First-principles data

At the HSE06 hybrid DFT level, Bi on Al's site in Al4Sb3As [P-43m] (an ordered alloy) shows a nearest-neighbour Bi–As distance, charge state +2 of 2.74 angstrom, a displacement of Bi from the lattice site in charge state +2 of 0.07 angstrom, a nearest-neighbour Bi–Sb distance, charge state 0 of 2.92 angstrom and a displacement of Bi from the lattice site in charge state 0 of 0.08 angstrom.